bare TiN(100) slab, reaction Ru(tmm)(CO)3 → Ru(tmm)(CO)2* + CO* (Ru(tmm)(CO)3 = tricarbonyl(trimethylenemethane)ruthenium) at a full inhibitor layer of aniline (bound by aniline → C6H6N* + ½ H2; 4.5 per nm²), less one molecule per cell,, lateral cell area: 1.78 nm² by r2SCAN+rVV10 (remark: not checked against measurements; from a constrained structure, not a true saddle) => energy of the transition state with respect to the separated reactants 0.20 eV, activation energy Ea referenced to the adsorbed state 0.63 eV, ETS(inhibited) − ETS(uninhibited), each at its best site 0.97 eV
gaseous Ti(OMe)4(thf), thf: tetrahydrofuran by PBE0-D3(BJ) => magnitude of the dipole moment 1.65 D, E_HOMO -7.20 eV, calculated ΔE_HOMO-LUMO 6.61 eV, zero-point vibrational energy 751.5 kJ mol⁻¹, absolute entropy at 298 K (standard state) 631 J/(mol K), harmonic wavenumber of the strongest infrared band 1150 cm⁻¹
gaseous TiCl, name: titanium monochloride by ωB97M-V//ωB97X-D3(BJ) (remark: not checked against measurements) => adiabatic ionisation energy 6.91 eV, EA_vert 1.10 eV, AEA 1.16 eV, vertical photodetachment energy of the anion 1.21 eV
OH-terminated amorphous SiO2 (4.1 OH nm⁻²), band of the bend of CH bonded to two C and Hf (mixed with the C-C stretch of CH bonded to two C and Hf; the highest in wavenumber of 5 such; 2 modes per cell) at the reacting site before the step O-H* + O-Hf(C5H5)(NMe2)2* → (O)2Hf(C5H5)(NMe2)* + HNMe2 (earlier: HfCp(NMe2)3 binds at O-H and loses NMe2 as HNMe2), lateral cell size 1.5 nm² by rev-vdW-DF2 (remark: such values missed their lab check in r2SCAN+rVV10; one small patch, and a learned potential made the glass) => harmonic vibrational frequency (intensity-weighted average) 1426 cm⁻¹
Al(N(CH3)2)3F/γ-TiAl(110) (Al-terminated) by rev-vdW-DF2 => net QTAIM charge on the adsorbate -1.15 e, adsorption-induced work function change at a coverage of one adsorbate per 1.83 nm² -0.42 eV, maximum harmonic vibrational wavenumber of the adsorbate 3067 cm⁻¹
Ti-doped m-HfO2 (P21/c), 12.5 cat% Ti, unstressed, disorder represented by a single Hf28Ti4O64 quasirandom cell by DFT (r2SCAN) (remark: not checked against measurements) => calculated Eg (counting any defect levels) 3.29 eV
initially bare Si(100), with buckled dimers (p(2×2)), after adsorbing 6.8 HBr per nm², 1.18 nm² cell by RPBE//r2SCAN+rVV10 (remark: a rebuilt layer, which a real surface needn't reach; r2SCAN+rVV10 missed its lab check on level shifts) => ΔE_vac vs. the unmodified surface (referenced to the potential deep in the slab) 0.38 eV
a-InGaZnO (In:Ga:Zn = 5:1:6), O atom (bonded to 2 In and 2 Zn; 3.08 Å from the defect) at interstitial H (charge +1; as a hydroxyl; nearest metals Zn at 2.4 Å, Zn at 2.6 Å, In at 2.7 Å, In at 2.9 Å and Zn at 3.0 Å) by DFT (r2SCAN) (remark: not checked against measurements; a learned potential made the glass; without the cell's charged background, about 0.2 eV higher per unit of positive charge; with the core hole its sign may differ) => initial-state contribution to the O 1s binding energy shift from the average over O atoms in the defect-free film 0.00 eV, initial-state ΔBE(O 1s) vs. the same atom without the defect 0.09 eV
the aqueous reaction NH2OH + SiH2(GeH3)2 → SiH2(GeH3)(ONH2) + GeH4, undissociated molecules at 1 mol/L in pure water, no explicit solvent by LC-ωPBE-D3(BJ)/SMD//B3LYP-D4 (remark: checked against only a few measurements) => ΔrG(25 °C) -40.5 kJ mol⁻¹
F⁻ loss from gaseous InF3(thf) upon electron attachment to leave InF2(thf), thf: tetrahydrofuran by r2SCAN-D4//ωB97X-D3(BJ) (remark: not checked against measurements) => thermochemical threshold at 0 K 1.36 eV
bare amorphous InGaZnO4, C atom (in C2H5Zn; bonded to 3 H and C) of reacted ZnEt2 (split into C2H5Zn (on O) and C2H5 (on In)), coverage 0.86 per nm² by r2SCAN+rVV10 (remark: one small patch, and a learned potential made the glass; other products may be lower) => bond distance R(C–H) 1.09 angstrom, d_C-C 1.53 angstrom, height above the topmost non-hydrogen atom of the adsorbate-free surface 1.0 angstrom
the aqueous cleavage of the Zr-N bond of ZrF3-NHZr(OH)3 (a cluster model of the oxidised surface of a nitride of Zr) by HF2⁻, 3 further explicit waters, etchant at 1 mol/L, an alternative to the lowest path found, a path on which the metal first binds the new group by ωB97M-V/SMD//B3LYP-D4 (remark: this method missed its lab check; the metal has fewer neighbors than in many solids, so may react far more easily than its film; the metal may hold too few waters; ωB97M-V's barriers on metals are below measured ones; forms with a further bridge, which can be much lower, were left out) => overall free-energy barrier ΔG‡ (25 °C, largest climb from the reactants or any earlier minimum) 97.0 kJ mol⁻¹
the gas-phase dissociative electron attachment e⁻ + Ta(GeH3)Cl4 → TaCl4⁻ + GeH3 by B2GP-PLYP-D3(BJ)//ωB97X-D3(BJ) (remark: not checked against measurements; a ground state's spin is unsure) => thermochemical threshold at 0 K 0.29 eV
gas-phase ion-pair formation e⁻ + PH2(NMe2) → PH(NMe2)⁺ + H⁻ + e⁻ by B2GP-PLYP-D3(BJ)//ωB97X-D3(BJ) (remark: not checked against measurements) => thermochemical threshold at 0 K 9.16 eV
HfZrO4 [Pc], interstitial N, polar orthorhombic phase, Hf and Zr in alternate (001) planes, charge +2, spin 1/2, about C1 symmetry, nucleus: Hf with 7 O at 1.97 to 2.27 Å and 1 N at 2.37 Å, 2.37 Å from the atom with the most spin by DD-PBE0 on HSE06 geometries (remark: the isotropic part lacks core polarization) => isotropic hyperfine coupling constant of ¹⁷⁷Hf -7.78 MHz, axial hyperfine constant b of hafnium-177 with A∥ = a + 2b 2.30 MHz
hydroxylated m-ZrO2(-111) at a bridging OH coverage of 4.5 nm⁻², O atom (bonded to C, and to Zr of the surface) of intact adsorbed acetic acid, θ = 0.75 nm⁻² by r2SCAN ΔSCF on r2SCAN+rVV10 geometries (remark: its lab check passed, but had no case like this; at best metastable, as a reacted form is lower; a bond of the surface opens) => O 1s binding energy (referenced to the vacuum level of the adsorbate-free surface, calibrated to one measured line) 536.84 eV, EB(O 1s) − EB(substrate O 1s) 2.18 eV, O 1s XPS shift due to initial-state effects, measured from the substrate's own peak 0.82 eV, final-state relaxation term in BE(O 1s) − BE(substrate O 1s) 1.36 eV
Au, single-crystalline, (110) top surface, I ∥ [1-10], specularity parameter p = 0 at all surfaces by r2SCAN + a Boltzmann size-effect model => film resistivity ρ at t = 5 nm, T = 295 K 10.9 μΩ-cm, film resistivity ρ at t = 10 nm, T = 295 K 7.04 μΩ-cm, film resistivity ρ at t = 20 nm, T = 295 K 4.94 μΩ-cm
Σ19 [1-10] symmetric tilt GB with boundary plane (331) in BCC Ta by RPBE (remark: the same calculation in r2SCAN missed its lab check; may depend on the cell's size) => grain-boundary energy, γGB 1.249 J/m^2
amorphous Al2O3 bearing 7.2 fluorine atoms per square nanometer, surface Al atom (bonded to F and 3 O, and to N of the adsorbate; 1.5 Å below the adsorbate-free surface's top heavy atom) beside intact adsorbed SiH3(NiPr2), θ = 0.90 nm⁻² by r2SCAN ΔSCF on r2SCAN+rVV10 geometries (remark: its lab check passed, but had no case like this; one small patch, and a learned potential made the glass; the surface is metastable, as it has a lower form; a bond of the surface opens) => EB(Al 2p3/2) − EB(substrate Al 2p3/2) 0.72 eV, Al 2p3/2 XPS shift due to initial-state effects, measured from the substrate's own peak 0.82 eV, final-state relaxation term in BE(Al 2p3/2) − BE(substrate Al 2p3/2) -0.10 eV
Cu(P(CH3)3)(acac) adsorbed on Cu(111), acac: acetylacetonate by r2SCAN+rVV10//rev-vdW-DF2 (remark: the same calculation in rev-vdW-DF2 missed its lab check) => chemisorption or physisorption energy (negative if bound) -2.34 eV, energy of formation from Cu(s), CH4(g), H2O(g), PH3(g) and H2(g) 5.56 eV
the aqueous cleavage of the Si-Cl bond of SiCl(OH)2-Cl by water, 3 further explicit waters, in pure water, associative path by LC-ωPBE-D3(BJ)/SMD//B3LYP-D4 (remark: this method missed its lab check; a structure keeps a stray imaginary mode) => Gibbs free energy of TS2 (Si–Cl bond cleavage with H transfer) relative to the separated reactants at 25 °C 24.6 kJ mol⁻¹
gas-phase dissociative ionization e⁻ + GeH2(tBu) → GeH(tBu) + H⁺ + 2 e⁻ by B2GP-PLYP-D3(BJ)//ωB97X-D3(BJ) (remark: not checked against measurements) => thermochemical threshold at 0 K 15.96 eV
gaseous AlCl2(OtBu), name: (tert-butoxo)dichloroaluminium by ωB97M-V//ωB97X-D3(BJ) => positive-ion energy change on relaxing from the neutral's geometry -0.80 eV
MoSi2, (4 3 -1) surface, C11b structure, unreconstructed, vicinal to (110), second lowest-energy edge termination in PBEsol at midway chemical potentials, whose least coordinated atom is Si with 5 neighbours, with 1 more Si atom per period than the crystal and its terraces would have by r2SCAN+rVV10 on rescaled PBEsol geometries (remark: not checked against measurements) => work function 4.59 eV